First-principles data

OH⁻-induced splitting of SiF$_{3}$-Ge(GeH$_{3}$)$_{3}$ (SiGe model cluster) at its Si–Ge bond under aqueous conditions, 3 further explicit waters, etchant at 1 mol/L, associative path; LC-ωPBE-D3(BJ)/SMD//B3LYP-D4 (remark: this method missed its lab check; the change with temperature is unreliable; rough, as its top isn't a saddle; ωB97M-V's barriers for Ge and SiGe are far above those from measured etch rates); log₁₀(k$_{TST}$/s⁻¹) per bond (80 °C, [etchant] = 1 M) 5.3
w-aluminium nitride, $\mathrm{Ga_{Al}}$–$\mathrm{Vac_{N}}$ complex, charge -2, spin 1/2, about Cs symmetry, nucleus: Al with 4 N at 1.88 to 1.91 Å, 3.32 Å from the atom with the most spin, mean of 2 alike; PBEsol on HSE06 geometries; aluminum-27 nuclear quadrupole coupling eQV_zz/h -2.89 MHz; net spin within the atom's Voronoi cell 0.007 electrons